DFT results

ZrHTeBr (#160) was studied in hybrid DFT (HSE06), where its calculated lowest direct bandgap equals 2.44 eV, its calculated SOC-corrected band gap equals 1.79 eV and its calculated direct gap Eg,dir with spin-orbit coupling included equals 2.29 eV.